Computed values

We ran r2SCAN meta-GGA on CaSnGeO5 (P-1) (temperature: 300) and found that its κph ∥ c (300 K, BTE, r2SCAN) is 2.88 W/m·K.
When stannite-type Cu2CdSiTe4 is calculated with r2SCAN meta-GGA, the κph ∥ c (300 K, BTE, r2SCAN) is 4.12 W/m·K.
When ScHfSbO6 (P312) (temperature: 300, grain: 20) is calculated with r2SCAN meta-GGA, the κph ∥ c (300 K, BTE, r2SCAN) is 6.55 W/m·K.
We ran r2SCAN meta-GGA on MgCd3Te4 (I-42m) (temperature: 300, grain: 20) and found that its κph ∥ c (300 K, BTE, r2SCAN) is 4.41 W/m·K.
We ran r2SCAN meta-GGA on MgZn3O4 (Pmn21) (temperature: 300) and found that its κph ∥ c (300 K, BTE, r2SCAN) is 30.55 W/m·K.
We ran r2SCAN+rVV10 on Mg3ZnSe4 (Pmn21) (temperature: 300) and found that its κph ∥ c (300 K, BTE, r2SCAN) is 11.95 W/m·K.
We ran r2SCAN meta-GGA on Sc3InS6 (C2/c) (temperature: 300) and found that its κph ∥ c (300 K, BTE, r2SCAN) is 2.47 W/m·K.
When LuWN2 (P-1) (temperature: 300, grain: 20) is calculated with r2SCAN+rVV10, the κph ∥ c (300 K, BTE, r2SCAN) is 14.23 W/m·K.
When CuGa3As2Te2 (C2) (temperature: 300) is calculated with r2SCAN+rVV10, the κph ∥ c (300 K, BTE, r2SCAN) is 12.72 W/m·K.
When ZnSiAsP (Cc) (temperature: 300) is calculated with r2SCAN+rVV10, the κph ∥ c (300 K, BTE, r2SCAN) is 24.04 W/m·K.
When CdAlSbTe (Pmn21) (temperature: 300) is calculated with r2SCAN meta-GGA, the κph ∥ c (300 K, BTE, r2SCAN) is 5.44 W/m·K.
When ZnIn2GeN4 (Pmn21) (temperature: 300) is calculated with r2SCAN meta-GGA, the κph ∥ c (300 K, BTE, r2SCAN) is 36.83 W/m·K.
We ran r2SCAN meta-GGA on LuInO3 (Ibca) (temperature: 300) and found that its κph ∥ c (300 K, BTE, r2SCAN) is 9.73 W/m·K and its relative increase in r²SCAN κ_lat at T = 300 K on removing phonon-isotope scattering is 0.03 %.
We ran r2SCAN+rVV10 on SiTeS (P-1) (temperature: 300) and found that its κph ∥ c (300 K, BTE, r2SCAN) is 1.17 W/m·K.
We ran r2SCAN+rVV10 on Bi2In2Se5 (P3m1) (temperature: 300, grain: 20) and found that its κph ∥ c (300 K, BTE, r2SCAN) is 0.53 W/m·K.
In the lab, CuGaTe2 (I-42d) shows a thermal conductivity of 0.064 W/(cm K) (chalcopyrite). When chalcopyrite CuGaTe2 (temperature: 300, grain: 20) is calculated with r2SCAN meta-GGA, the κph ∥ c (300 K, BTE, r2SCAN) is 11.89 W/m·K.
We ran r2SCAN meta-GGA on CuInSiS4 (I-4) (temperature: 300) and found that its κph ∥ c (300 K, BTE, r2SCAN) is 9.55 W/m·K.
When CdAlSbS (Pmn21) (temperature: 300) is calculated with r2SCAN+rVV10, the κph ∥ c (300 K, BTE, r2SCAN) is 8.24 W/m·K.
When Mg4ZnSe5 (Cmc21) (temperature: 300) is calculated with r2SCAN meta-GGA, the κph ∥ c (300 K, BTE, r2SCAN) is 13.99 W/m·K.
When AgZnInTe3 (I-42d) (temperature: 300) is calculated with r2SCAN meta-GGA, the κph ∥ c (300 K, BTE, r2SCAN) is 2.01 W/m·K.
We ran r2SCAN meta-GGA on Sc2TiO5 (Cmcm) (temperature: 300, grain: 20) and found that its κph ∥ c (300 K, BTE, r2SCAN) is 9.85 W/m·K.
When HfGeO4 (I41/amd) (temperature: 300) is calculated with r2SCAN meta-GGA, the κph ∥ c (300 K, BTE, r2SCAN) is 14.37 W/m·K.
We ran r2SCAN+rVV10 on MgCd3S4 (I-42m) (temperature: 300) and found that its κph ∥ c (300 K, BTE, r2SCAN) is 6.74 W/m·K.
We ran r2SCAN meta-GGA on Mg2Si5N8 (Cc) (temperature: 300, grain: 1) and found that its κph ∥ c (300 K, BTE, r2SCAN) is 11.50 W/m·K.
When Mg2Ge3O8 (P63mc) (temperature: 300) is calculated with r2SCAN meta-GGA, the κph ∥ c (300 K, BTE, r2SCAN) is 9.40 W/m·K.
We ran r2SCAN meta-GGA on SrAl2As2O7 (R-3c) (temperature: 300) and found that its κph ∥ c (300 K, BTE, r2SCAN) is 2.48 W/m·K.
When MgTi2O5 (C2/c) (temperature: 300) is calculated with r2SCAN meta-GGA, the κph ∥ c (300 K, BTE, r2SCAN) is 7.95 W/m·K.
We ran r2SCAN meta-GGA on In3AsS3 (R3m) (temperature: 300) and found that its κph ∥ c (300 K, BTE, r2SCAN) is 8.94 W/m·K.
We ran r2SCAN meta-GGA on Li3MoO4 (P-1) (temperature: 300) and found that its κph ∥ c (300 K, BTE, r2SCAN) is 4.91 W/m·K.
When HgSnS3 (C2221) (temperature: 300, grain: 20) is calculated with r2SCAN meta-GGA, the κph ∥ c (300 K, BTE, r2SCAN) is 0.80 W/m·K.
When Cd2ZnSe2S (Imm2) (temperature: 300) is calculated with r2SCAN+rVV10, the κph ∥ c (300 K, BTE, r2SCAN) is 5.77 W/m·K.
We ran r2SCAN meta-GGA on RbCuHfSe3 (Cmcm) (temperature: 300) and found that its κph ∥ c (300 K, BTE, r2SCAN) is 1.84 W/m·K.